Simulation summary

ωB97M-V//ωB97X-D3(BJ) run on gaseous NiCp2, name: bis(cyclopentadienyl)nickel (remark: may be wrong, to judge by measurements; a structure keeps a stray imaginary mode) finished: adiabatic IP = 6.59 eV